| crystal | space group | case | functional | density of states within about 0.4 eV of the Fermi level [states/eV per atom] |
|---|---|---|---|---|
| ScNbRuRh | F-43m, #216 | neutral Nb_Rh defect, 32-site supercell | hybrid DFT (HSE06) | 0.548 |